potassium molybdate (space group C2/m, monoclinic) was studied in r2SCAN, where its mean on site force constant (K) equals 40 N/m, its mean on site force constant (Mo) equals 990 N/m and its mean on site force constant (O) equals 244 N/m.

Electrons in the conduction band of YLa₃O₆ (space group Ia3̄, cubic) was studied in HSE06 with spin–orbit coupling, where its Seebeck coefficient at 600 K (doping 1e+18 per cm³) equals -520 μV/K, its Seebeck coefficient at 600 K (doping 1e+19 per cm³) equals -324 μV/K, its Seebeck coefficient at 600 K (doping 1e+20 per cm³) equals -145 μV/K and its Seebeck coefficient at 600 K (doping 1e+21 per cm³) equals -33 μV/K.

Within r²SCAN+rVV10, Ca5SnTe6 (space group C2/m) is found to have a rms displacement along one axis at 0 K (Ca) of 0.055 Å, a rms displacement along one axis at 0 K (Sn) of 0.046 Å and a rms displacement along one axis at 0 K (Te) of 0.041 Å.

AlCu (space group C2/m, monoclinic) was studied in r2SCAN, where its mean phonon frequency (Cu) equals 143 cm-1 and its mean phonon frequency (Al) equals 273 cm-1.

ZrCaK₂Se₄ (space group P2/m, monoclinic) (temp. 600 K) was studied in r²SCAN+rVV10, where its lattice thermal conductivity equals 1.5 W/(m K), its isotopically pure lattice thermal conductivity equals 1.5 W/(m K), its lattice thermal conductivity in 100 nm grains equals 1.3 W/(m K), its lattice thermal diffusivity equals 1.0 mm²/s, its isochoric heat capacity equals 1.49 MJ/(m³ K) and its heat capacity weighted anharmonic linewidth percent of frequency equals 5.2.

Within r2SCAN, HgMgO₂ (space group C2/c, monoclinic) (temp. 600 K) is found to have a frequency below which heat is carried (50%) of 70 cm-1 and a frequency below which heat is carried (90%) of 212 cm-1.

Within HSE06 with spin–orbit coupling, mobile holes (h⁺) in Cd₅TeS₄ (space group R3m, rhombohedral) is found to have a Seebeck coefficient at 300 K (doping 1e+18 per cm³) of 389 μV/K, a Seebeck coefficient at 300 K (doping 1e+19 per cm³) of 192 μV/K and a Seebeck coefficient at 300 K (doping 1e+20 per cm³) of 37 μV/K.

Within r2SCAN, ZnPtIrO6 (space group P-31c) (at 300 K) is found to have a median speed (heat carriers along the worst direction) of 1.6 km/s and a median lifetime (heat carriers along the worst direction) of 9.7 ps.

Within r²SCAN with spin–orbit coupling, MgHgTe2 (space group P-4m2) (remark: The undoped crystal's own electrons and holes change the coefficient by 10 μV/K or more up to 10¹⁸ per cm³ at 900 K, and the second set's often at heavier doping and lower temperature too. Those values hang on the gap, and on giving electrons and holes the same relaxation time. r2SCAN usually makes a gap too narrow. HSE06 gives these bands a gap of 1.13 eV) is found to have a undoped conductivity over relaxation time (600 K) of 0.0012 ×10¹⁸ per Ω m s and a undoped conductivity over relaxation time (900 K) of 0.031 ×10¹⁸ per Ω m s.

Within PBEsol with spin–orbit coupling, Ag₃Sb (space group Pmm2, orthorhombic) is found to have a phonon energy below which half of the resistivity at 77 K lies of 5.9 meV.

Within r2SCAN, Sr2LaBiO6 (space group P21/c) is found to have a rms displacement along one axis at 298 K (Sr) of 0.095 Å, a rms displacement along one axis at 298 K (La) of 0.075 Å, a rms displacement along one axis at 298 K (Bi) of 0.060 Å and a rms displacement along one axis at 298 K (O) of 0.105 Å.

Zn₃Rb₂S₄ (space group Ibam, orthorhombic) (temp. 300 K) was studied in r2SCAN, where its lattice thermal conductivity within one 100 nm grain (a) equals 1.5 W/(m K), its lattice thermal conductivity within one 100 nm grain (b) equals 1.3 W/(m K) and its lattice thermal conductivity within one 100 nm grain (c) equals 0.79 W/(m K).

Mn₂Ba₂O₅ (space group Pbam, orthorhombic) (temp. 600 K) was studied in r²SCAN+U, where its median free path (heat carriers) equals 20 nm, its median speed (heat carriers) equals 3.1 km/s and its median lifetime (heat carriers) equals 5.8 ps.

Ba3Mg2Sb4 (space group C2/m) was studied in r²SCAN+rVV10, where its mean phonon frequency (Ba) equals 78 cm-1, its mean phonon frequency (Mg) equals 210 cm-1 and its mean phonon frequency (Sb) equals 96 cm-1.

Within r²SCAN+U and HSE06, Cr₂NiBaO₈ (space group R3̄, rhombohedral) is found to have a strongest infrared line of 905 cm-1, a strongest infrared line's intensity of 3934 km/mol, a total infrared intensity of 6595 km/mol and a highest polar longitudinal frequency of 990 cm-1.

Mg₂P₂Se₆ (space group R3̄, rhombohedral) (temp. 300 K) was studied in r²SCAN+rVV10, where its frequency below which heat is carried in 100 nm grains (50%) equals 52 cm-1 and its frequency below which heat is carried in 100 nm grains (90%) equals 105 cm-1.

Zn₄OS₃ (space group P4̄3m, cubic) was studied in r2SCAN, where its highest phonon frequency equals 443 cm-1, its highest longitudinal phonon frequency at gamma equals 437 cm-1, its mean phonon frequency equals 232 cm-1, its Debye temperature of the mean phonon frequency equals 446 K, its widest phonon gap equals 54 cm-1 and its zero point energy equals 43.2 meV/atom.

Within r²SCAN+rVV10, CsYCdSe3 (space group Cmcm) (at 300 K) is found to have a lattice thermal conductivity within one 100 nm grain (a) of 1.7 W/(m K), a lattice thermal conductivity within one 100 nm grain (b) of 0.56 W/(m K) and a lattice thermal conductivity within one 100 nm grain (c) of 1.2 W/(m K).

Within r²SCAN with spin–orbit coupling, electrons in the conduction band of tellurium dioxide (space group C2/c, monoclinic) is found to have a highest power factor over relaxation time (300 K) of 8.2 ×10¹⁰ W/(m K² s), a highest power factor over relaxation time (600 K) of 29 ×10¹⁰ W/(m K² s) and a highest power factor over relaxation time (900 K) of 54 ×10¹⁰ W/(m K² s).

Within r²SCAN and r²SCAN+rVV10, GaInZnTe₄ (space group I4̄, tetragonal) (remark: signs depend on the cell's orientation) is found to have an electrons' part of the Pockels coefficient (r63) of -4.86 pm/V, an electrons' part of the Pockels coefficient (r41) of -5.00 pm/V, an electrons' part of the Pockels coefficient (r51) of 0.70 pm/V and an electrons' part of the Pockels coefficient (r13) of 0.68 pm/V.

lithium terbium tetraphosphate (space group C2/c, monoclinic) was studied in r2SCAN, where its electronic permittivity equals 2.61, its ionic permittivity equals 3.58, its refractive index equals 1.62, its birefringence equals 0.019, its reflectance below the gap equals 0.055 and its electronic polarisability equals 18.5 Å³ per formula unit.

Within r²SCAN and HSE06, Mn₂Ba₂OSe₂F₂ (space group I4/mmm, tetragonal) is found to have a static permittivity of 18.1.

Within HSE06 with spin–orbit coupling, electrons in the conduction band of γ-manganese tetraphosphide is found to have a Seebeck coefficient at 600 K (doping 1e+18 per cm³) of -737 μV/K, a Seebeck coefficient at 600 K (doping 1e+19 per cm³) of -538 μV/K, a Seebeck coefficient at 600 K (doping 1e+20 per cm³) of -340 μV/K and a Seebeck coefficient at 600 K (doping 1e+21 per cm³) of -144 μV/K.

Within r²SCAN with spin–orbit coupling, electrons in the conduction band of tin selenohypodiphosphate (space group P2₁/c, monoclinic) is found to have a highest power factor over relaxation time (300 K) of 9.0 ×10¹⁰ W/(m K² s), a highest power factor over relaxation time (600 K) of 19 ×10¹⁰ W/(m K² s) and a highest power factor over relaxation time (900 K) of 29 ×10¹⁰ W/(m K² s).

GaBiTeO₆ (space group P312, trigonal) was studied in r2SCAN, where its highest polar longitudinal frequency equals 724 cm-1.

BiSrO₂F (space group P2₁/m, monoclinic) (temp. 300 K) was studied in r2SCAN, where its lattice thermal conductivity equals 3.0 W/(m K), its isotopically pure lattice thermal conductivity equals 3.0 W/(m K), its lattice thermal conductivity in 100 nm grains equals 2.2 W/(m K), its lattice thermal diffusivity equals 1.6 mm²/s, its isochoric heat capacity equals 1.90 MJ/(m³ K) and its heat capacity weighted anharmonic linewidth percent of frequency equals 3.9.

silica (space group I4̄2d, tetragonal) was studied in r2SCAN (remark: signs depend on the cell's orientation), where its piezoelectric strain coefficient (d14) equals 2.9 pC/N and its piezoelectric strain coefficient (d36) equals 6.4 pC/N.

MoCrGa₂O₆ (space group C2/c, monoclinic) (temp. 600 K) was studied in r²SCAN+U, where its cubic forces at classical thermal displacements percent of harmonic equals 21, its four phonon percent of heat carrying phonons scattering equals 7 and its tunnelling percent of conductivity equals 4.

TiCu₂Se₃ (space group C2/m, monoclinic) was studied in r2SCAN, where its highest polar longitudinal frequency equals 328 cm-1.

Within r2SCAN, Er2Be2GeO7 (space group P-421m) is found to have a rms displacement along one axis at 0 K (Er) of 0.030 Å, a rms displacement along one axis at 0 K (Be) of 0.056 Å, a rms displacement along one axis at 0 K (Ge) of 0.033 Å and a rms displacement along one axis at 0 K (O) of 0.053 Å.

Within HSE06, SiTeS (space group P2₁/c, monoclinic) is found to have an electronic permittivity of 5.47, a refractive index of 2.34, a birefringence of 0.377, a reflectance below the gap of 0.161 and an electronic polarisability of 12.5 Å³ per formula unit.

Within r2SCAN, Au₂PdF₈ (space group P2₁/c, monoclinic) (temp. 600 K) is found to have a frequency below which heat is carried (50%) of 34 cm-1 and a frequency below which heat is carried (90%) of 110 cm-1.